First-principles data

Crystal; Space group; Case; Theory; Remark; Surface formation energy [J/m^2]
thorium zirconium oxide (ThZrO4); Fd-3m, no. 227; (2 1 0) surface; r²SCAN; -; 1.37
yttrium scandium nitride (YScN2); R-3m, no. 166; (10-14) surface; r²SCAN; -; 1.16
silver mercury sulfide (Ag48HgS23); Amm2, no. 38; (1 2 0) surface; r²SCAN; perhaps lowered by a distortion; 0.34
RuOsTe4; P21212; (110) surface; r2SCAN+rVV10; -; 1.40